First-principles data

| Crystal | Symmetry | Case | Theory | Result |
|---|---|---|---|---|
| VRe | Pm-3m | - | r2SCAN | density 14.26 g/cm³; mean distance to the nearest neighbour 2.618 Å; lattice constant a 3.023 Å; mean distance from the Re site to its 8 nearest neighbours 2.618 Å |
| r-BN | R3m | at 3 GPa | r2SCAN+rVV10 | lowest optical phonon at the zone centre (negative if imaginary) 747.4 cm⁻¹ |
| GaAlN2 | Pmn21 | -4.5% biaxial strain in the (001) plane, other dimensions held | HSE06+BSE | refractive index at 589 nm with excitons 2.241 |
| Cu3Au-type Mn<sub>3</sub>Ge | - | under uniaxial strain of +1.2% in the [001] direction | PBEsol | volume 12 Å³ per atom |